TiN(100) (clean surface), reaction [C6H6N]* + ZnEt2 → Et* + [C6H6N]ZnEt (ZnEt2 = diethylzinc) at a full inhibitor layer of aniline (bound by aniline → C6H6N* + ½ H2; 4.5 per nm²), simulation cell cross-section 1.78 nm² | optB88-vdW//r2SCAN+rVV10 (remark: not checked against measurements) | reaction energy to the adsorbed products, relative to the separated reactants 1.64 eV | reaction energy from the separated reactants to the separated products 1.90 eV
Si0.5Ge0.5(100), with OH on each dimer's Si and H on its Ge, on alternate sides of the row, HfCl4 adsorbed, 1.22 nm² cell | transition-state theory on ωB97M-V//r2SCAN+rVV10 (remark: not checked against measurements; one random arrangement of the alloy) | Arrhenius activation energy E$_a$,des for desorption of the intact molecule, T = 250 °C 1.24 eV | log10 k$_{des}$ (k$_{des}$ in s⁻¹) for desorption of the intact molecule at 150 °C 2.3 | log10 k$_{des}$ (k$_{des}$ in s⁻¹) for desorption of the intact molecule at 250 °C 5.2 | log10 k$_{des}$ (k$_{des}$ in s⁻¹) for desorption of the intact molecule at 350 °C 7.1 | log10 k$_{des}$ (k$_{des}$ in s⁻¹) for desorption of the intact molecule at 450 °C 8.4
HfO$_2$ (amorphous, 6.7 surface F per nm²), tricarbonyl(trimethylenemethane)ruthenium adsorbed on a full inhibitor layer of butanethiol (bound by BuSH + F* → C4H9S* + HF; 4.2 per nm²), less one molecule per cell,, simulation cell cross-section 1.19 nm² | rev-vdW-DF2//r2SCAN+rVV10 (remark: not checked against measurements; one patch of a glass that a learned potential made; the slab has a lower form) | energy change on adsorption of the intact molecule (negative if bound) -0.64 eV
OH-covered wurtzite CoO(0001) (5.7 bridging OH/nm²) as a model for the native oxide on Co, reaction O-H* + MoO2Cl2 → O-MoO2Cl* + HCl at a full inhibitor layer of butylphosphonic acid (bound by BuPO3H2 → PC4H10O3* + H*; 2.8 per nm²), lateral cell area 1.40 nm², under 10 Pa of gas | transition-state theory on rev-vdW-DF2//r2SCAN+rVV10 (remark: not checked against measurements; an unconfirmed saddle; its electronic state is in doubt; this method nearly closes the oxide's gap; with estimated vibrations) | Arrhenius activation energy at 400 °C, relative to the adsorbed state 0.78 eV | log10 of the forward rate constant from the adsorbed state (s⁻¹) at 400 °C 7.4 | decadic logarithm of the reaction probability per incident molecule at 400 °C -4.8
bare WC(0001), W-terminated, tetrakis(dimethylamido)hafnium adsorbed on a full inhibitor layer of aniline (bound by aniline → C6H6N* + ½ H2; 3.4 per nm²), less one molecule per cell,, lateral cell area 0.88 nm², under 10 Pa of gas | transition-state theory on rev-vdW-DF2//r2SCAN+rVV10 (remark: not checked against measurements; crowded by its periodic images; the layer has a lower form; with estimated vibrations) | log₁₀ of the equilibrium fractional surface coverage of the undissociated molecule at 250 °C, reactions excluded -6.2
adsorbate-free (010) face of NiSi (Miller indices referred to the Pnma cell with b shortest), reaction Ru(dmbd)(CO)3 → Ru(dmbd)(CO)2* + CO* (Ru(dmbd)(CO)3 = tricarbonyl(2,3-dimethylbutadiene)ruthenium), simulation cell cross-section 1.13 nm² | rev-vdW-DF2//r2SCAN+rVV10 (remark: not checked against measurements; the slab has a lower form) | reaction energy to the adsorbed products, relative to the separated reactants -1.99 eV
β-Si3N4(0001) with 6.0 OH and 6.0 NH per nm², carrying the product of O-H* + Mo(NMe2)4 → O-Mo(NMe2)3* + HNMe2, reaction Mo(NMe2)3* + H2 → MoH(NMe2)2* + HNMe2, 1.50 nm² cell, gas at 10 Pa | transition-state theory on ωB97M-V//r2SCAN+rVV10 (remark: not checked against measurements; a bond of the adsorbed molecule is much longer than in the gas; the precursor's own reaction is doubtful; the slab has a lower form) | log10(r$_{net}$ / s⁻¹) per site at 150 °C, competing reactions neglected -11.5 | log10(r$_{net}$ / s⁻¹) per site at 250 °C, competing reactions neglected -8.8 | log10(r$_{net}$ / s⁻¹) per site at 350 °C, competing reactions neglected -7.0 | log10(r$_{net}$ / s⁻¹) per site at 450 °C, competing reactions neglected -5.7
clean Cu(111) surface, reaction TiI4 → TiI3* + I*, simulation cell cross-section 0.88 nm² | rev-vdW-DF2//r2SCAN+rVV10 (remark: r2SCAN+rVV10 missed its lab check on barriers) | E$_{TS}$ − E$_{IS}$, with the adsorbed state as initial state (IS) 0.18 eV | transition-state energy referenced to the reactants at infinite separation -2.08 eV
hydroxylated rutile SnO$_2$(110), with 4.7 terminal OH and 4.7 bridging OH per nm², reaction O-H* + MoCl5 → O-MoCl4* + HCl, lateral cell area 1.29 nm², under 10 Pa of gas | transition-state theory on HSE06-D3(BJ)//r2SCAN+rVV10 (remark: r2SCAN+rVV10 missed its lab check on sticking probabilities; other bonds change too; sensitive to the slab's thickness; the saddle may be that of another motion) | log10 of the rate constant of the reverse reaction in s⁻¹ at 250 °C 10.0 | decadic logarithm of the reaction probability per incident molecule at 250 °C 0.0
SiOCH, modeled as methylated amorphous SiO$_2$ with 2.8 Si-CH$_3$ and 1.4 OH per nm², reaction O-H* + CCTBA → O-Co2(CO)6(C6H10·H)* (CCTBA = dicobalt hexacarbonyl tert-butylacetylene), lateral cell area 1.45 nm², under 10 Pa of gas | transition-state theory on rev-vdW-DF2//r2SCAN+rVV10 (remark: this method missed its lab check on sticking probabilities; a lower path may exist; one patch of a glass that a learned potential made; the slab may have a lower form; with estimated vibrations) | log10 of the forward rate constant from the adsorbed state (s⁻¹) at 250 °C -7.2
NiAl(110) (clean surface), reaction Ru(EtCp)2 → C14H17Ru* + H* (by C-H scission; Ru(EtCp)2 = bis(ethylcyclopentadienyl)ruthenium) at a full inhibitor layer of butanethiol (bound by BuSH → C4H9S* + ½ H2; 6.5 per nm²), less one molecule per cell,, lateral cell area 0.92 nm², under 10 Pa of gas | transition-state theory on rev-vdW-DF2//r2SCAN+rVV10 (remark: not checked against measurements; a higher saddle may lie on the way; a lower path may exist; assumes that the H is carried off; the reference layer relaxed to a lower form; with estimated vibrations) | log10(r$_{net}$ / s⁻¹) per site at 150 °C, competing reactions neglected -39.1 | log10(r$_{net}$ / s⁻¹) per site at 250 °C, competing reactions neglected -31.7 | log10(r$_{net}$ / s⁻¹) per site at 350 °C, competing reactions neglected -26.7
hydroxylated monoclinic ZrO$_2$($\bar{1}$11) slab with 4.5 bridging OH groups per square nanometre, bearing the O-H* + MoOF$_4$ → O-MoOF$_3$* + HF product, reaction MoOF3* + H2 → MoHF3(OH)*, lateral cell area 1.33 nm², under 10 Pa of gas | transition-state theory on optB88-vdW//r2SCAN+rVV10 (remark: not checked against measurements; includes a rearrangement of the surface; with estimated vibrations) | log10 of the forward rate constant from the adsorbed state (s⁻¹) at 250 °C -2.2
clean W(110) surface, reaction [C6H6N]* + HfCl4 → Cl* + [C6H6N]HfCl3* at a full inhibitor layer of aniline (bound by aniline → C6H6N* + ½ H2; 2.7 per nm²), simulation cell cross-section 1.48 nm² | optB88-vdW//r2SCAN+rVV10 (remark: not checked against measurements) | reaction energy to the adsorbed products, relative to the separated reactants -1.03 eV
clean Mo(110) surface, reaction [C4H9O3P]H* + MoF6 → [C4H9O3P]MoF5* + HF at a full inhibitor layer of butylphosphonic acid (bound by BuPO3H2 → PC4H10O3* + ½ H2; 5.9 per nm²), less one molecule per cell,, lateral cell area 1.54 nm², under 10 Pa of gas | transition-state theory on r2SCAN+rVV10 (remark: not checked against measurements; each molecule is taken to wait as the bound ion; from a constrained structure, not a true saddle; the adsorbed precursor is ionized, so this holds only at about one per cell; the reference layer relaxed to a lower form; the top may be a constrained point on the way into the layer; with estimated vibrations) | Arrhenius activation energy at 400 °C, relative to the adsorbed state 1.13 eV | lg(A/s⁻¹) for the forward reaction of the adsorbed reactant, T = 400 °C 12.2 | log10 of the forward rate constant from the adsorbed state (s⁻¹) at 400 °C 3.7
hexagonal La$_2$O$_3$(0001) surface with a hydroxyl density of 10.0 OH/nm², reaction MoCl5 → MoCl4* + Cl* at a full inhibitor layer of aniline (bound by aniline + OH* → C6H6N* + H2O; 3.3 per nm²), less one molecule per cell,, simulation cell cross-section 1.20 nm² | r2SCAN+rVV10 (remark: not checked against measurements; a product has no bond to the surface, and might desorb; a surface atom is drawn up, over an unknown barrier; other bonds change too; the slab has a lower form; the surface has many forms, and lower ones may exist) | reaction energy to the adsorbed products, relative to the separated reactants -3.61 eV
a-TiO$_2$ (4.1 OH/nm²), reaction O-H* + TiCl4 → O-TiCl3* + HCl at a full inhibitor layer of acetylacetone (enol) (bound by Hacac + OH* → C5H7O2* + H2O; 2.0 per nm²), simulation cell cross-section 1.46 nm² | ωB97M-V//r2SCAN+rVV10 (remark: not checked against measurements; one patch of a glass that a learned potential made) | reaction energy from the separated reactants to the separated products -0.34 eV
bare cubic TaN(100), distorted, HfCl4 adsorbed on a full inhibitor layer of bis(dimethylamino)dimethylsilane (bound by SiMe2(NMe2)2 → SiC4H12N* + C2H6N*; 1.3 per nm²), 1.54 nm² cell | transition-state theory on rev-vdW-DF2//r2SCAN+rVV10 (remark: not checked against measurements; its electronic state is in doubt; the ideal slab's distortion is peculiar to this cell; with estimated vibrations) | Arrhenius activation energy E$_a$,des for desorption of the intact molecule, T = 250 °C 1.19 eV | log10 k$_{des}$ (k$_{des}$ in s⁻¹) for desorption of the intact molecule at 150 °C 3.8 | log10 k$_{des}$ (k$_{des}$ in s⁻¹) for desorption of the intact molecule at 250 °C 6.5 | log10 k$_{des}$ (k$_{des}$ in s⁻¹) for desorption of the intact molecule at 350 °C 8.3
amorphous MoO$_3$ with 4.1 OH/nm² (model of the native oxide on Mo), MoO2Cl2 adsorbed on a full inhibitor layer of acetic acid (bound by AcOH + OH* → C2H3O2* + H2O; 4.1 per nm²), simulation cell cross-section 1.46 nm² | rev-vdW-DF2//r2SCAN+rVV10 (remark: not checked against measurements; a structure isn't fully relaxed; one patch of a glass that a learned potential made; the reference layer relaxed to a lower form) | energy change on adsorption of the intact molecule (negative if bound) -0.60 eV
bare Cu(111) versus α-cristobalite SiO2(101) with 4.9 single silanols per nm², initial uptake of tetrakis(ethylmethylamido)hafnium with no inhibitor, precursor at 10 Pa | transition-state theory on r2SCAN+rVV10 (no better than guessing on published processes) (remark: this method missed its lab check on sticking probabilities; first steps on ideal surfaces, not a film's selectivity; this approach missed its lab check on selectivity; uptake on Cu(111) may be too high; uptake on hydroxylated cristobalite may be too high) | log₁₀ of the Cu(111)-to-hydroxylated cristobalite uptake rate ratio at 150 °C 0.0 | log₁₀ of the Cu(111)-to-hydroxylated cristobalite uptake rate ratio at 250 °C 0.0 | log₁₀ of the Cu(111)-to-hydroxylated cristobalite uptake rate ratio at 350 °C 0.0
clean Co(0001) surface, reaction Hf(NMe2)4 → C8H23HfN4* + H* (by C-H scission; Hf(NMe2)4 = tetrakis(dimethylamido)hafnium) at a full inhibitor layer of butylphosphonic acid (bound by BuPO3H2 → PC4H10O3* + ½ H2; 5.4 per nm²), less one molecule per cell,, lateral cell area 1.47 nm², under 10 Pa of gas | transition-state theory on r2SCAN+rVV10 (remark: not checked against measurements; from a constrained structure, not a true saddle; with estimated vibrations) | lg(A/s⁻¹) for the forward reaction of the adsorbed reactant, T = 250 °C 9.9 | log10 of the forward rate constant from the adsorbed state (s⁻¹) at 250 °C -27.9
Cu2O(100) with 5.6 bridging OH per nm² (a model of copper's native oxide), carrying the product of O-H* + Ru(acac)2(CO)2 → O-Ru(acac)(CO)2* + Hacac, H2 adsorbed, simulation cell cross-section 1.43 nm² | optB88-vdW//r2SCAN+rVV10 (remark: not checked against measurements; the precursor's own reaction is doubtful; the reference surface relaxed to a lower form) | energy change on adsorption of the intact molecule (negative if bound) -0.52 eV
disordered RuO$_2$ adlayer on Ru(0001) with surface OH coverage of 3.8 per nm² (model of native RuOx on Ru), reaction O-H* + HfCp(OMe)3 → O-Hf(C5H5)(OMe)2* + MeOH (HfCp(OMe)3 = (cyclopentadienyl)trimethoxohafnium), simulation cell cross-section 1.57 nm² | RPBE//r2SCAN+rVV10 (remark: not checked against measurements; a structure isn't fully relaxed; its electronic state is in doubt; one patch of a glass that a learned potential made; the path is probably at a poor site) | reaction energy to the adsorbed products, relative to the separated reactants 0.43 eV | desorption energy E$_{des}$ of the gas-phase product 0.13 eV
amorphous Al2O3 with 7.2 OH per nm², carrying the product of Ru(chd)(CO)3 → Ru(chd)(CO)2* + CO, reaction Ru(chd)(CO)2* + H2 → RuH(CO)2(chd·H)* (and then RuC8H10O2 leaves to the gas), 1.11 nm² cell | rev-vdW-DF2//r2SCAN+rVV10 (remark: not checked against measurements; one patch of a glass that a learned potential made; the path runs on past a lower product; the slab has a lower form) | reaction energy to the adsorbed products, relative to the separated reactants 0.53 eV | reaction energy from the separated reactants to the separated products 1.40 eV | desorption energy E$_{des}$ of the gas-phase product 0.87 eV
clean Ru(0001) surface, reaction Ru(acac)3 → Ru(acac)2* + acac* (Ru(acac)3 = tris(acetylacetonato)ruthenium) at a full inhibitor layer of (dimethylamino)trimethylsilane (bound by SiMe3(NMe2) → SiC5H14N* + ½ H2; 1.9 per nm²), less one molecule per cell,, lateral cell area 1.57 nm², under 10 Pa of gas | transition-state theory on r2SCAN+rVV10 (remark: not checked against measurements; the product can fall back, so it assumes a further step that takes 1 s; with estimated vibrations) | log10(r$_{net}$ / s⁻¹) per site at 150 °C, competing reactions neglected 4.1 | log10(r$_{net}$ / s⁻¹) per site at 250 °C, competing reactions neglected 2.7 | log10(r$_{net}$ / s⁻¹) per site at 350 °C, competing reactions neglected -0.1